ordered AgGaSe0.25S0.25Te1.5 (space group Pm) by LDA => density of states within about 0.4 eV of the Fermi level 0.440 states/eV per atom
Si5Se6 (space group C2/m) by r2SCAN => density of states within about 0.4 eV of the Fermi level 0.325 states/eV per atom
TiCr2Co9 (space group P4/mmm) by PBEsol => density of states within about 0.4 eV of the Fermi level 1.175 states/eV per atom, shear modulus (Hill average) 166.2 GPa, Young's modulus (Hill average) 414.8 GPa, elastic constant C11 435.0 GPa, elastic constant C12 195.4 GPa, elastic constant C13 194.9 GPa
Ti2CoRuGe2 (space group Pmc21) by mBEEF => density of states within about 0.4 eV of the Fermi level 0.650 states/eV per atom
Sc3TiN4 (space group P2/c) by PBEsol => density of states within about 0.4 eV of the Fermi level 0.209 states/eV per atom
Ca2Cu2BiSb (space group P-4m2) by r2SCAN => density of states within about 0.4 eV of the Fermi level 0.051 states/eV per atom, shear modulus (Hill average) 34.82 GPa, Young's modulus (Hill average) 86.80 GPa, elastic constant C11 101.7 GPa, elastic constant C12 40.74 GPa, elastic constant C13 28.70 GPa
MoNbS4 (space group Pmma) by LDA => density of states within about 0.4 eV of the Fermi level 0.539 states/eV per atom
HfTa2C (space group Amm2) by r2SCAN => density of states within about 0.4 eV of the Fermi level 0.413 states/eV per atom, energy relative to the Cmmm order with 67% unlike pairs 141.6 meV/atom
C14 Laves phase TiCr2, biaxially strained by -1% in the (0001) plane by WC => density of states within about 0.4 eV of the Fermi level 0.779 states/eV per atom
Au3Zn8 (space group C2/m) by WC => density of states within about 0.4 eV of the Fermi level 0.209 states/eV per atom
Ca2IrO4 (space group Cmce), under an applied pressure of 8 GPa by BLYP => density of states within about 0.4 eV of the Fermi level 0.486 states/eV per atom
Ta6CrOsRu4 (space group Immm), under an applied pressure of 1.5 GPa by PBEsol => density of states within about 0.4 eV of the Fermi level 0.871 states/eV per atom